{"compound": "monoclinic scandium indium niobium sulfide (ScInNb₂S₈)", "space_group": "P2", "method": "DFT-HSE06", "ΔE_f [eV per atom]": -1.01}
{"compound": "rhombohedral B₂Ga₅InN₈", "space_group": "R3m", "method": "DFT-PBEsol", "ΔE_f [eV per atom]": -0.36}
{"compound": "hexagonal molybdenum nitride (Mo₃N)", "space_group": "P6₃22", "method": "DFT-r2SCAN", "ΔE_f [eV per atom]": -0.21}
{"compound": "Ba3SrN4Br2", "space_group": "P1", "method": "DFT-r2SCAN", "ΔE_f [eV per atom]": -1.34}